Calculated properties

Compound	Symmetry	Theory	Result
Cs2NaInH6	Fm-3m	PBEsol	static dielectric constant 10.2
Ba<sub>4</sub>In<sub>2</sub>AlGaO<sub>10</sub>	Imm2	DSH	computed band gap 4.47 eV